Simulation summary

With AM05+SOC, we obtain for Sc2SbS (P-6m2) a density of states within about 0.2 eV of the Fermi level of 0.519 states/eV per atom and a mean Fermi velocity of 3.818 10⁵ m/s.
With DFT (PBEsol), we obtain for ZrW (Fd-3m) a density of states within about 0.2 eV of the Fermi level of 1.185 states/eV per atom and a mean Fermi velocity of 5.191 10⁵ m/s.